Simulation summary

Formula	Symmetry	Theory	Least direct gap within one spin by G0W0 from r2SCAN [eV]	Splitting of the conduction edge between the spins by G0W0 from r2SCAN [eV]	Band gap by G0W0 from r2SCAN [eV]	Splitting of the valence edge between the spins by G0W0 from r2SCAN [eV]
Rb2KFeF6	Fm-3m	G₀W₀@r2SCAN	8.49	1.65	6.70	2.03